| Formula | System | Method | Remark | Result |
|---|---|---|---|---|
| MoSi₂(112) surface reaction MoF₆* → MoF₅* + F* (tetragonal structure, Si-terminated slab, 7.3 at./nm² of preadsorbed F) | 1.24 nm² cell | optB88-vdW//rev-vdW-DF2 | the same calculation in rev-vdW-DF2 missed its lab check on clean surfaces' barriers; the surface itself rearranges; the layer rearranges into a higher form than its reference, and a lower one may exist; may include a further rebuilding of the surface; any barrier to entering the layer is left out; the saddle is mainly another motion than the bond's breaking | energy of the transition state relative to the gas-phase reactant -0.85 eV |
| reaction Al(EtCp)* → Al* + (EtCp)* on Al-terminated NiAl(100) | - | rev-vdW-DF2 | this method missed its lab check; the barrier may be far too high, as the path may not begin at the reactant's lowest pose | energy of the transition state relative to the gas-phase reactant -2.12 eV |
| RhCl(CO)₂(a) → RhCl(CO)(a) + CO(a) on hydrogen-precovered rhodium (211) at 11.2 H nm⁻² | 1.07 nm² cell | r2SCAN+rVV10//rev-vdW-DF2 | the same calculation in rev-vdW-DF2 missed its lab check on clean surfaces' barriers; the barrier may be too high, as the path starts above the reactants' lowest state; any barrier to entering the layer is left out; the slab's lower magnetic state isn't used | energy of the transition state relative to the gas-phase reactant -4.00 eV |
| bond cleavage in Si₂Cl₆* giving SiCl₂SiCl₃* + Cl* on Si-terminated C54-TiSi₂(111) after preadsorption of 8.8 Br atoms nm⁻² | 1.36 nm² cell | RPBE//rev-vdW-DF2 | the layer has a lower arrangement that the search missed; the barrier may be too high, as the path starts above the reactants' lowest state; the surface itself rearranges; counts from the reactant's rearranged layer; the top may be too high, as its layer is in a higher form than the reactant's; the search may have missed a lower arrangement of the layer; may include a further rebuilding of the surface; the layer is metastable; the barrier may be too low, as DFT didn't follow the whole path | energy of the transition state relative to the gas-phase reactant 4.17 eV |
| CO* decomposition to C* and O* over iodine-covered Mo(110) (6.2 I adatoms per nm²) | 1.12 nm² cell | RPBE//rev-vdW-DF2 | the barrier may be too high, as the path starts above the reactants' lowest state; any barrier to entering the layer is left out | energy of the transition state relative to the gas-phase reactant 0.44 eV |
| reaction AlH3(N(CH3)3)* → AlH3* + N(CH3)3* on Ir(111) precovered with 2.5 Me-amd per nm² | 1.61 nm² cell, Me-amd: N,N'-dimethylacetamidinate | RPBE//rev-vdW-DF2 | the barrier may be too high, as the path starts above the reactants' lowest state | energy of the transition state relative to the gas-phase reactant 0.53 eV |
| Ru(tmm)(CO)₃(ads) → Ru(CO)₃(ads) + tmm(ads) on H-precovered (11.8 per nm²) Ru(10-15) | 1.69 nm² cell, tmm: trimethylenemethane | rev-vdW-DF2 | this method missed its lab check on clean surfaces' barriers | energy of the transition state relative to the gas-phase reactant -2.68 eV |
| IrCl(CO)₃* → Ir(CO)₃* + Cl* on Al/Ir-terminated IrAl(110) with 3.9 preadsorbed C₂H₅ per nm² | 1.02 nm² cell | r2SCAN+rVV10//rev-vdW-DF2 | the same calculation in rev-vdW-DF2 missed its lab check on clean surfaces' barriers; the saddle has no imaginary mode on a rigid slab; any barrier to entering the layer is left out | energy of the transition state relative to the gas-phase reactant -3.13 eV |
| reaction SiHCl3* → SiCl3* + H* on Si-terminated IrSi(011) (axes b < a < c) precovered with 2.5 CH2CHCH2 per nm² | 1.57 nm² cell | RPBE//rev-vdW-DF2 | the saddle has no imaginary mode on a rigid slab | energy of the transition state relative to the gas-phase reactant 1.61 eV; energy of the transition state less that on the clean surface, both relative to the gas 1.21 eV |
| C5H6(ad) → C5H5(ad) + H(ad) on the (111) facet of Cu | - | RPBE//rev-vdW-DF2 | - | energy of the transition state relative to the gas-phase reactant 1.40 eV |
| loss of CH₃ from adsorbed AlH(CH₃)₂, giving AlH(CH₃)* and CH₃*, on Al-terminated RuAl(100) already carrying 11.2 CO per nm² | 1.07 nm² cell | r2SCAN+rVV10//rev-vdW-DF2 | the same calculation in rev-vdW-DF2 missed its lab check on clean surfaces' barriers; the layer rearranges into a higher form than its reference, and a lower one may exist; the barrier may be too low, as DFT didn't follow the whole path | energy of the transition state relative to the gas-phase reactant 1.30 eV |
| the reaction SiH3CH3* → SiH2CH3* + H* on Co/Si-terminated CoSi(100) precovered with 3.4 CH2CHCH2 per nm² | 1.17 nm² cell | r2SCAN+rVV10//rev-vdW-DF2 | the same calculation in rev-vdW-DF2 missed its lab check on clean surfaces' barriers; the barrier may be too high, as the path starts above the reactants' lowest state; the layer rearranges into a higher form than its reference, and a lower one may exist; the slab's lower magnetic state isn't used | energy of the transition state relative to the gas-phase reactant -0.58 eV; energy of the transition state less that on the clean surface, both relative to the gas 0.66 eV |
| the reaction [CH3][N]1[SiH]2[N]([CH3])[C]12[CH3]* → cyclo[C(CH3)N(CH3)SiHN(CH3)]* on Ni/Si-terminated NiSi(010) (axes b < a < c) | - | optB88-vdW//rev-vdW-DF2 | the same calculation in rev-vdW-DF2 missed its lab check; it probably has a faster way to split; an earlier saddle may be higher; further bonds break past the saddle | energy of the transition state relative to the gas-phase reactant -3.20 eV |
| reaction SiH₂I₂* → SiH₂I* + I* on Si-terminated MnP-type RhSi(011) (axes b < a < c) precovered with 8.8 Cl per nm² | 1.58 nm² cell | r2SCAN+rVV10//rev-vdW-DF2 | the same calculation in rev-vdW-DF2 missed its lab check on clean surfaces' barriers; a lower path may have been missed; any barrier to entering the layer is left out | energy of the transition state relative to the gas-phase reactant 0.23 eV |
| the reaction AlCl3* → AlCl2* + Cl* on Al-terminated γ-TiAl(110) precovered with 4.4 N(CH3)2 per nm² | 1.37 nm² cell | optB88-vdW//rev-vdW-DF2 | the same calculation in rev-vdW-DF2 missed its lab check on clean surfaces' barriers; the saddle has no imaginary mode on a rigid slab; the layer rearranges into a higher form than its reference, and a lower one may exist; any barrier to entering the layer is left out | energy of the transition state relative to the gas-phase reactant -0.73 eV |
| reaction SiH3N(CH3)2* → N(CH3)2* + SiH3* on Ru/Si-terminated CsCl-type RuSi(110) precovered with 2.1 tmm per nm² | 0.97 nm² cell, tmm: trimethylenemethane | RPBE//rev-vdW-DF2 | the layer rearranges into a higher form than its reference, and a lower one may exist; only an estimate, as no saddle converged | energy of the transition state relative to the gas-phase reactant 1.42 eV; energy of the transition state less that on the clean surface, both relative to the gas 1.19 eV |
| the reaction SiH3Cl* → SiH3* + Cl* on Si-terminated NbSi2(10-12) precovered with 9.1 Cl per nm² | 1.53 nm² cell | optB88-vdW//rev-vdW-DF2 | the same calculation in rev-vdW-DF2 missed its lab check on clean surfaces' barriers; the layer has a lower arrangement that the search missed; the barrier may be too high, as the path starts above the reactants' lowest state; the surface itself rearranges; counts from the reactant's rearranged layer; the top may be too high, as its layer is in a higher form than the reactant's; the search may have missed a lower arrangement of the layer; may include a further rebuilding of the surface | energy of the transition state relative to the gas-phase reactant 2.10 eV |
| reaction Al(CH3CH(CH2)CH3)2(acac)* → Al(CH3CH(CH2)CH3)(acac)* + CH3CH(CH2)CH3* on Al/Cu-terminated θ-CuAl2(101) | acac: acetylacetonate | RPBE//rev-vdW-DF2 | - | energy of the transition state relative to the gas-phase reactant 1.51 eV |
| dissociation of adsorbed Ni(CH₂CHCH₂)₂ into Ni(CH₂CHCH₂)(CH₂CCH₂)* and H* on Ni-terminated δ-Ni₂Si(100) (lattice parameters b < a < c) bearing 4.8 I atoms per nm² | 1.05 nm² cell | rev-vdW-DF2 | this method missed its lab check on clean surfaces' barriers; the barrier may be too high, as the path starts above the reactants' lowest state; the layer rearranges into a higher form than its reference, and a lower one may exist | energy of the transition state relative to the gas-phase reactant 0.37 eV |
| elementary step SiF₄* → SiF₃* + F* on the F-precovered (14.8 per nm²) Si-terminated Mo₃Si(110) surface | 1.35 nm² cell | r2SCAN+rVV10//rev-vdW-DF2 | the same calculation in rev-vdW-DF2 missed its lab check on clean surfaces' barriers; the layer has a lower arrangement that the search missed; the barrier may be too high, as the path starts above the reactants' lowest state; the surface itself rearranges; counts from the reactant's rearranged layer; the top may be too high, as its layer is in a higher form than the reactant's; may include a further rebuilding of the surface | energy of the transition state relative to the gas-phase reactant 2.16 eV; energy of the transition state less that on the clean surface, both relative to the gas 1.64 eV |